DFT results

We ran PBE on trigonal Nb4S3Se5 (P3m1) (remark: doubtful: the average over energy may be far from the value at the Fermi level itself, and can even change the other way) and found that its density of states within about 0.4 eV of the Fermi level is 0.703 states/eV per atom.
When orthorhombic CoNi3Si8 (Cmmm) is calculated with WC, the density of states within about 0.4 eV of the Fermi level is 0.210 states/eV per atom.
We ran r²SCAN on Ru11Pt (Pmm2) and found that its density of states within about 0.4 eV of the Fermi level is 0.839 states/eV per atom.
We ran PBE+D3(BJ) on pyrite-type CuS2 (P21 starting geometry) and found that its density of states within about 0.4 eV of the Fermi level is 0.472 states/eV per atom and its energy relative to the Pnnm structure is -1.88 meV/atom.